Within r²SCAN+rVV10, PH₃ on dried a-SiO₂, free OH density 1.4 × 10¹⁴ cm⁻², with strained, exposed Si (non-dissociative adsorption, θ = 0.69 nm⁻²) (remark: one small patch, and a learned potential made the glass; the surface is metastable, as it has a lower form) is found to have a deformation energy of the surface of 0.73 eV, a deformation energy of the adsorbate of 0.14 eV, an interaction energy of the deformed adsorbate and surface of -1.52 eV, a nonlocal dispersion term of the adsorption energy of -0.14 eV, a zero-point energy change on adsorption of 0.10 eV and a highest harmonic wavenumber of the adsorbate of 2508 cm-1.
Within r²SCAN+rVV10, adsorbed H₂O on a bare monoclinic HfO₂ (1̄11) surface (non-dissociative adsorption, θ = 0.76 nm⁻²) (remark: at best metastable, as a reacted form is lower in r2SCAN+rVV10) is found to have a deformation energy of the surface of 0.44 eV, a deformation energy of the adsorbate of 0.25 eV, an interaction energy of the deformed adsorbate and surface of -2.14 eV, a nonlocal dispersion term of the adsorption energy of -0.16 eV, a zero-point energy change on adsorption of 0.08 eV and a highest harmonic wavenumber of the adsorbate of 3812 cm-1.
Within r²SCAN+rVV10, SF₆/Si(100)-(2×1)-F (one F bonded to each dimer atom) (non-dissociative adsorption, θ = 0.85 nm⁻²) (remark: at best metastable, as a reacted form is lower in r2SCAN+rVV10) is found to have a deformation energy of the surface of 0.01 eV, a deformation energy of the adsorbate of 0.00 eV, an interaction energy of the deformed adsorbate and surface of -0.32 eV and a nonlocal dispersion term of the adsorption energy of -0.22 eV.